{"compound": "slab model of the tetragonal HfO2 (101) surface (P42/nmc, free-standing, 6 cation layers)", "system": "indexed with a = 3.6 Å, b = 3.6 Å, c = 5.2 Å, no adsorbates, Mg-doped in the second cation layer, 1 Mg on Hf sites and 1 O vacancy per 45 Å² cell", "method": "r²SCAN+rVV10", "remark": "not checked against measurements; the doped film is only metastable", "⟨ECoN⟩ of Mg": 5.9, "average nearest-neighbor bond length of Mg [Å]": 2.126, "average net Bader charge per Mg atom [e]": 1.71, "nearest oxygen vacancy–magnesium distance [Å]": 2.26, "mean change in the vectors of bonds distant from the dopant sites [Å]": 0.03}